First-principles data

orthorhombic YCd3 [Immm] | PBEsol | crystal density: 8.153 g/cm^3 | nearest-neighbor distance averaged over all atoms: 3.042 Å | mean nearest-neighbour (NN) distance of yttrium for a coordination number of 8: 3.043 Å
triclinic FeCoPt6Cu8 [P-1] | r2SCAN | crystal density: 14.08 g/cm^3 | nearest-neighbor distance averaged over all atoms: 2.607 Å | lattice constant a: 5.334 Å | b: 5.335 Å | unit-cell edge length c: 8.655 Å | mean nearest-neighbour (NN) distance of cobalt for a coordination number of 12: 2.634 Å
monoclinic Sc5GeSe3S2 [Cm] | r2SCAN | crystal density: 4.263 g/cm^3 | nearest-neighbor distance averaged over all atoms: 2.647 Å | lattice constant a: 12.05 Å | b: 5.364 Å | unit-cell edge length c: 7.603 Å | angle β between the conventional lattice vectors a and c: 108.5 degrees
monoclinic Sr2Cu2O3 [C2/m] | HSE06 | crystal density: 4.492 g/cm^3 | nearest-neighbor distance averaged over all atoms: 1.962 Å | mean nearest-neighbour (NN) distance of strontium for a coordination number of 3: 2.418 Å
Y2CoRh3B4C2 [C222] | r2SCAN | crystal density: 7.154 g/cm^3 | nearest-neighbor distance averaged over all atoms: 1.901 Å | lattice constant a: 5.233 Å | b: 10.38 Å | unit-cell edge length c: 5.234 Å | mean nearest-neighbour (NN) distance of rhodium for a coordination number of 4: 2.172 Å
monoclinic MgCdSSe [Cm] | HSE06 | crystal density: 3.989 g/cm^3 | nearest-neighbor distance averaged over all atoms: 2.520 Å | lattice constant a: 15.42 Å | b: 4.187 Å | unit-cell edge length c: 9.929 Å | angle β between the conventional lattice vectors a and c: 105.2 degrees
monoclinic Ag2Cu4AsPS8 [Pm] | HSE06 | crystal density: 4.474 g/cm^3 | nearest-neighbor distance averaged over all atoms: 2.221 Å | lattice constant a: 6.248 Å | b: 7.744 Å | unit-cell edge length c: 6.384 Å | angle β between the conventional lattice vectors a and c: 90.02 degrees
Ti2GaSnGe2 [P1] | r2SCAN | crystal density: 6.901 g/cm^3 | nearest-neighbor distance averaged over all atoms: 2.667 Å | lattice constant a: 5.337 Å | b: 5.342 Å | unit-cell edge length c: 7.489 Å | mean nearest-neighbour (NN) distance of germanium for a coordination number of 12: 2.946 Å